DFT results

1. paracelsian-type Ga2SrSi2O8, start: r²SCAN: G0W0@r²SCAN min. E_g^dir (G0W0, r2SCAN start) 7.39 eV, r2SCAN-based G0W0 direct–fundamental gap difference 0.00 eV